AgPdTa [Ama2, orthorhombic]
functional: GGA-PBEsol
mean separation ⟨d⟩ between silver and its 10 closest neighbors: 2.808 Å